Calculated properties

According to r2SCAN+rVV10, tetrakis(ethylmethylamido)hafnium adsorbed on Ru(0001), with a quarter layer of O in hcp hollows (2×2) (1.01 nm² cell) (remark: not checked against measurements; crowded by its periodic images) has a molecular adsorption energy (negative if bound) of -3.12 eV.

According to rev-vdW-DF2, atomic Mo adsorbed on Mo(110) precovered with 4.5 CN per nm² (1.12 nm² cell) has a shortest bond from adsorbate Mo to surface Mo of 2.46 Å.

At the r2SCAN level, an H atom (of a hydroxyl; nearest O at 1.005 and 1.70 Å; its O has Ga at 1.89 Å (which has 4 O), Ga at 1.89 Å (4 O)) at interstitial H (charge +1; as a hydroxyl; nearest metals Ga at 2.4 Å, Zn at 2.6 Å, Ga at 2.6 Å, Ga at 3.1 Å and Zn at 3.1 Å) in non-crystalline InGaZnO4 (remark: such values missed their lab check, which had only other elements; a learned potential made the glass) shows a quadrupole coupling C_Q of ²H of 0.184 MHz and a field-gradient asymmetry η of 0.11.

According to r2SCAN with spin–orbit coupling, Zr5Sn3P [P63/mcm, hexagonal] (structure optimized with r2SCAN) has a mean Fermi velocity of 3.66 ×10⁵ m/s.

At the r2SCAN-D4//ωB97X-D3(BJ) level, the gas-phase dissociation Sn(OtBu) → Sn + OtBu (remark: not checked against measurements; an atom's spin-orbit lowering may be too small) shows a bond dissociation energy at 0 K of 3.17 eV.

At the r2SCAN+rVV10 level, a free-standing (001) film of 8 cation layers cut from tetragonal (P42/nmc) HfO2 (indexed on a 3.6 × 3.6 × 5.2 Å cell, with 2 × (O replaced by 2 F) on each face per 25 Å² cell) (remark: not checked against measurements; the film left that phase as it relaxed, and what it became depends on the search) shows an excess stress per face along the cell's 5.04 Å edge (positive if tensile) of -5.41 N/m, an excess stress per face perpendicular to the cell's 5.04 Å edge (positive if tensile) of 1.01 N/m and a magnitude of the shear excess stress per face along the cell's 5.04 Å edge of 0.03 N/m.

At the harmonic transition-state theory on optB88-vdW//rev-vdW-DF2 level, H atom transfer from adsorbed CHC to the Si-terminated (112) surface of tetragonal WSi2, leaving C2* (remark: the same calculation in rev-vdW-DF2 missed its lab check on barriers; a much lower path may exist) shows a log10 of the forward rate constant in s⁻¹ (200 °C) of -5.1, a log10 of the forward rate constant in s⁻¹ (300 °C) of -1.8, a log10 of the forward rate constant in s⁻¹ (400 °C) of 0.5 and a log10 of the backward rate constant in s⁻¹ (300 °C, per site at unit coverages) of 5.7.

According to r2SCAN+rVV10, HfCl4 adsorbed on a full inhibitor layer of trimethoxy(phenyl)silane (bound by SiPh(OMe)3 → SiC9H13O3* + ½ H2; 1.3 per nm²) on bare W(110) surface (1.48 nm² supercell) (remark: not checked against measurements; the inhibitors move aside, over an unknown barrier) has a molecular adsorption energy (negative if bound) of -1.64 eV.

At the r2SCAN+rVV10 level, Co/1H-WSe2 free-standing monolayer with a four-Se vacancy cluster made of two adjacent empty columns (one Co atom) (remark: not checked against measurements; assumes that the spin changes freely; leaving the opening costs more) shows a barrier to pass through the sheet from where it lands of 0.82 eV.

According to PBEsol ΔSCF on HSE06 geometries, a Si atom (bonded to 3 O at 1.71 to 1.87 Å; 1.6 Å from the defect's centre; 2.1 Å into the amorphous SiO2 from the interface) at an O vacancy (charge -2; 3.1 Å into the amorphous SiO2 from the interface) in a stack of amorphous SiO2 capped with amorphous HfO2 (remark: atoms' shifts narrowly missed their lab check; one small model of the interface; the frozen core made Si's shifts 12% too large in test molecules) has a core-level Si 2p binding-energy shift (relative to the same atom without the defect) of -3.05 eV, an initial-state part of the Si 2p shift (relative to the same atom without the defect) of -2.47 eV and a final-state (screening) part of the Si 2p shift (relative to the same atom without the defect) of -0.58 eV.

According to optB88-vdW//rev-vdW-DF2, the reaction NH3* → NH2* + H* on Mo/Si-terminated tetragonal MoSi2(110) (remark: the same calculation in rev-vdW-DF2 missed its lab check) has an activation barrier from the adsorbed reactant of 1.58 eV and an energy of the transition state relative to the gas-phase reactant of 0.39 eV.

According to r2SCAN+rVV10, a free-standing (001) film of 6 cation layers cut from polar orthorhombic (Pca21) Hf0.5Zr0.5O2 (polar axis c, Hf and Zr in alternate planes, with 2 NH3 taken up on each face per 26 Å² cell, faces named by its polarization as cut) (remark: not checked against measurements; the film left that phase as it relaxed, and what it became depends on the search) has a mean cation Bader charge in cation layer 1 (counted from the polarization's positive face) of 2.60 e, a mean cation Bader charge in cation layer 2 (counted from the polarization's positive face) of 2.65 e, a mean cation Bader charge in cation layer 3 (counted from the polarization's positive face) of 2.66 e, a mean cation Bader charge in cation layer 4 (counted from the polarization's positive face) of 2.66 e, a mean cation Bader charge in cation layer 5 (counted from the polarization's positive face) of 2.66 e and a mean cation Bader charge in cation layer 6 (counted from the polarization's positive face) of 2.61 e.

According to transition-state theory on optB88-vdW//r2SCAN+rVV10, SiH3Cl adsorbed on Si(110), with one H on each top Si atom (1.25 nm² cell, gas at 10 Pa) (remark: not checked against measurements) has a log10 of the equilibrium fractional coverage by the intact molecule, ignoring reactions (250 °C) of -8.5.

According to HSE06-D3(BJ)//r2SCAN+rVV10, the ligand transfer F* + Hhfac → hfac* + HF, which hands hfac to a top Mg atom (originally bonded to 5 F) on MgF2 (110) surface (1.58 nm² surface cell) (remark: r2SCAN+rVV10 missed its lab check on barriers; a lower path may exist; the product has a lower form; the products lie above the transition state; the saddle covers only part of the step) has an overall barrier (largest rise from any state to a later one, desorption included) of 1.54 eV.

According to r2SCAN, F occupying the oxygen site in amorphous 1:3:6 In-Ga-Zn oxide (charge -1, as a fluoride ion, with two electrons trapped near it, with F bonded to Ga at 1.99 Å, Zn at 2.00 Å) (remark: a learned potential made the glass; the ion has left its site, so it's more like an interstitial near a neutral vacancy) has a highest harmonic wavenumber of the defect's atoms, with the host held of 362 cm-1 and a Bader charge of that F of -0.79 e.

At the B2GP-PLYP-D3(BJ)//ωB97X-D3(BJ) level, the gas-phase ion-pair formation e⁻ + Fe(CO)3(NMe3) → Fe(CO)2(NMe3)⁻ + CO⁺ + e⁻ (remark: not checked against measurements; spin-contaminated; a ground state's spin is unsure) shows a thermochemical threshold energy at 0 K of 16.21 eV.